Calculated properties

crystal & system & functional & remark & r‡(C–C), breaking bond [Å] & abs(ν_imag) at the TS, rigid slab [cm-1] & Bader charge on the adsorbate in the transition state (net) [e] & zero-point energy contribution to the forward activation barrier [eV] \\
\hline
reaction (Cp)* → CHCHCHCHCH* on Al/Ru-terminated RuAl(110) & - & rev-vdW-DF2 & - & 2.30 & 204 & -1.47 & -0.13 \\
CCO* dissociation into CO* and C* on Mo(321) with 18.9 preadsorbed O atoms per nm² & 1.11 nm² cell & rev-vdW-DF2 & the layer has a lower arrangement that the search missed; the surface itself rearranges; counts from the reactant's rearranged layer; may include a further rebuilding of the surface & 2.60 & 79 & -0.95 & -0.09 \\